Calculated properties

MACE-MPA-0 (machine-learned potential) run on orthorhombic VIrSi₂ (space group Pmc2₁, no. 26) finished: bulk modulus = 174 GPa
r²SCAN+D3(BJ) run on monoclinic HfPtSe₄ (space group P2/m, no. 10), pressurized to 8 GPa finished: lattice constant a = 5.580 Å, lattice constant b = 3.668 Å, lattice constant c = 5.934 Å, density = 9.438 g/cm³, mean distance to the nearest neighbour = 2.534 Å, mean distance from the Hf site to its 6 nearest neighbours = 2.612 Å